{"formula": "Pt4SSe7", "sg": "P3m1", "case": "neutral selenium-site vacancy (site 4 of 7), supercell size: 36 atoms", "xc": "r²SCAN+D3(BJ)", "average nearest-neighbor outward relaxation at the defect site [Å]": -0.004, "maximum host-atom displacement [Å]": 0.118}
{"formula": "In5AlP6", "sg": "Pmm2", "case": "neutral P vacancy (site 3 of 4), 24-atom cell", "xc": "r²SCAN", "average nearest-neighbor outward relaxation at the defect site [Å]": -0.241, "maximum host-atom displacement [Å]": 0.432}
{"formula": "MgScAu4Al2", "sg": "R-3m", "case": "neutral gold on the aluminum site, supercell size: 32 atoms", "xc": "r²SCAN", "average nearest-neighbor outward relaxation at the defect site [Å]": 0.038, "maximum host-atom displacement [Å]": 0.218}
{"formula": "TiMnO4", "sg": "P2/c", "case": "neutral manganese on the titanium site, supercell size: 24 atoms", "xc": "r²SCAN", "remark": "not the ground state", "average nearest-neighbor outward relaxation at the defect site [Å]": -0.037, "maximum host-atom displacement [Å]": 0.048}
{"formula": "Ag12Ga3Sn", "sg": "P4/mmm", "case": "neutral silver on the gallium site (site 1 of 2), supercell size: 32 atoms", "xc": "r²SCAN", "average nearest-neighbor outward relaxation at the defect site [Å]": 0.016, "maximum host-atom displacement [Å]": 0.035}
{"formula": "La2Ni2SbP", "sg": "P-6m2", "case": "neutral antimony on the phosphorus site, supercell size: 24 atoms", "xc": "r²SCAN", "average nearest-neighbor outward relaxation at the defect site [Å]": 0.167, "maximum host-atom displacement [Å]": 0.167}
{"formula": "Hf3Co4Si4", "sg": "Immm", "case": "neutral cobalt-site vacancy, supercell size: 33 atoms", "xc": "r²SCAN", "average nearest-neighbor outward relaxation at the defect site [Å]": -0.013, "maximum host-atom displacement [Å]": 0.088}
{"formula": "WPd6Zn", "sg": "P4/mmm", "case": "neutral Pd-on-Zn antisite, 32-atom cell", "xc": "r²SCAN", "average nearest-neighbor outward relaxation at the defect site [Å]": 0.025, "maximum host-atom displacement [Å]": 0.035}
{"formula": "La3Cu", "sg": "Imm2", "case": "neutral lanthanum on the copper site, supercell size: 36 atoms", "xc": "GGA-PBEsol", "average nearest-neighbor outward relaxation at the defect site [Å]": 0.212, "maximum host-atom displacement [Å]": 0.264}
{"formula": "YNb3Fe8", "sg": "P3m1", "case": "neutral niobium-site vacancy (next to 12 Fe, 1 Nb and 3 Y), supercell size: 36 atoms", "xc": "r²SCAN", "average nearest-neighbor outward relaxation at the defect site [Å]": 0.006, "maximum host-atom displacement [Å]": 0.462}
{"formula": "Si2GeSn", "sg": "P-3m1", "case": "neutral silicon-site vacancy (next to 1 Ge and 3 Sn), supercell size: 32 atoms", "xc": "r²SCAN", "average nearest-neighbor outward relaxation at the defect site [Å]": -0.171, "maximum host-atom displacement [Å]": 0.178}
{"formula": "AsOF", "sg": "P21", "case": "neutral arsenic-site vacancy, supercell size: 36 atoms", "xc": "rVV10", "average nearest-neighbor outward relaxation at the defect site [Å]": 0.061, "maximum host-atom displacement [Å]": 1.393}
{"formula": "HfTi3O8", "sg": "Cm", "case": "neutral titanium-site vacancy (site 1 of 3), supercell size: 36 atoms", "xc": "r²SCAN", "average nearest-neighbor outward relaxation at the defect site [Å]": 0.085, "maximum host-atom displacement [Å]": 0.458}
{"formula": "Mg6Ag2Ga", "sg": "P-3m1", "case": "neutral magnesium-site vacancy (next to 3 Ag, 1 Ga and 10 Mg), supercell size: 36 atoms", "xc": "r²SCAN", "average nearest-neighbor outward relaxation at the defect site [Å]": -0.162, "maximum host-atom displacement [Å]": 1.753}
{"formula": "SrHOI", "sg": "P63mc", "case": "neutral hydrogen-site vacancy, supercell size: 32 atoms", "xc": "HSE", "average nearest-neighbor outward relaxation at the defect site [Å]": 0.218, "maximum host-atom displacement [Å]": 0.218}
{"formula": "KNa2YI6", "sg": "R3", "case": "neutral iodine-site vacancy (site 1 of 2), supercell size: 30 atoms", "xc": "r²SCAN", "average nearest-neighbor outward relaxation at the defect site [Å]": 0.465, "maximum host-atom displacement [Å]": 2.544}
{"formula": "IrNi5", "sg": "P-62m", "case": "neutral nickel-site vacancy (next to 3 Ir and 9 Ni), supercell size: 36 atoms", "xc": "r²SCAN", "average nearest-neighbor outward relaxation at the defect site [Å]": -0.025, "maximum host-atom displacement [Å]": 0.039}
{"formula": "BaRuIrGe2", "sg": "I-4m2", "case": "neutral ruthenium-site vacancy, supercell size: 25 atoms", "xc": "r²SCAN", "average nearest-neighbor outward relaxation at the defect site [Å]": -0.167, "maximum host-atom displacement [Å]": 0.213}
{"formula": "TiRu6Al5", "sg": "I4/mmm", "case": "neutral aluminum-site vacancy (site 2 of 3), supercell size: 24 atoms", "xc": "r²SCAN", "average nearest-neighbor outward relaxation at the defect site [Å]": -0.061, "maximum host-atom displacement [Å]": 0.097}
{"formula": "ZrTiSi", "sg": "P4/nmm", "case": "neutral zirconium on the titanium site, supercell size: 24 atoms", "xc": "r²SCAN", "average nearest-neighbor outward relaxation at the defect site [Å]": 0.051, "maximum host-atom displacement [Å]": 0.053}
{"formula": "TiRu3O8", "sg": "P2/m", "case": "neutral ruthenium-site vacancy (site 1 of 2), supercell size: 48 atoms", "xc": "r²SCAN", "average nearest-neighbor outward relaxation at the defect site [Å]": 0.222, "maximum host-atom displacement [Å]": 0.281}
{"formula": "TaIrCoAl", "sg": "P4mm", "case": "neutral aluminum on the tantalum site, supercell size: 32 atoms", "xc": "r²SCAN", "average nearest-neighbor outward relaxation at the defect site [Å]": -0.022, "maximum host-atom displacement [Å]": 0.043}
{"formula": "beta-UNiO4", "case": "neutral nickel on the uranium site, supercell size: 24 atoms", "xc": "GGA-PBEsol", "average nearest-neighbor outward relaxation at the defect site [Å]": -0.038, "maximum host-atom displacement [Å]": 0.267}
{"formula": "In4NP2As", "sg": "Pmm2", "case": "neutral In vacancy (next to 2 As and 2 P), 32-atom cell", "xc": "r²SCAN", "average nearest-neighbor outward relaxation at the defect site [Å]": -0.394, "maximum host-atom displacement [Å]": 0.638}
{"formula": "SrCuF4", "sg": "I4/mcm", "case": "neutral fluorine-site vacancy, supercell size: 24 atoms", "xc": "r²SCAN", "average nearest-neighbor outward relaxation at the defect site [Å]": -0.002, "maximum host-atom displacement [Å]": 0.402}
{"formula": "Mg2La", "sg": "P63/mmc", "case": "neutral magnesium-site vacancy (site 1 of 2), supercell size: 36 atoms", "xc": "r²SCAN", "average nearest-neighbor outward relaxation at the defect site [Å]": -0.020, "maximum host-atom displacement [Å]": 0.082}
{"formula": "Pb6Se5Te", "sg": "Pmmm", "case": "neutral lead-site vacancy (site 4 of 4), supercell size: 24 atoms", "xc": "r²SCAN", "average nearest-neighbor outward relaxation at the defect site [Å]": 0.068, "maximum host-atom displacement [Å]": 0.124}
{"formula": "Hg3Zn2SeTe4", "sg": "Imm2", "case": "neutral selenium on the tellurium site (site 4 of 4), supercell size: 30 atoms", "xc": "r²SCAN", "average nearest-neighbor outward relaxation at the defect site [Å]": -0.127, "maximum host-atom displacement [Å]": 0.171}
{"formula": "Ni2AuZn", "sg": "P4/mmm", "case": "neutral gold-site vacancy, supercell size: 32 atoms", "xc": "GGA-PBEsol", "average nearest-neighbor outward relaxation at the defect site [Å]": -0.079, "maximum host-atom displacement [Å]": 0.086}
{"formula": "SnGe2SiO8", "sg": "P2/m", "case": "neutral oxygen-site vacancy (next to 2 Ge and 1 Sn), supercell size: 48 atoms", "xc": "r²SCAN", "average nearest-neighbor outward relaxation at the defect site [Å]": -0.207, "maximum host-atom displacement [Å]": 0.795}
{"formula": "Cu6SnO8", "sg": "Fm-3m", "case": "neutral oxygen-site vacancy, supercell size: 30 atoms", "xc": "r²SCAN", "average nearest-neighbor outward relaxation at the defect site [Å]": -0.145, "maximum host-atom displacement [Å]": 0.296}
{"formula": "Sr2MgPd4Si3", "sg": "P-4m2", "case": "neutral silicon on the palladium site (site 1 of 3), supercell size: 40 atoms", "xc": "r²SCAN", "average nearest-neighbor outward relaxation at the defect site [Å]": 0.002, "maximum host-atom displacement [Å]": 0.074}